Compound & Space group & Theory & Calculated offset of the smallest direct gap above E_g from the modified Becke–Johnson (mBJ) potential [eV] \\
\hline
RbNaP2O6 & P1, no. 1 & mBJ & 0.02 \\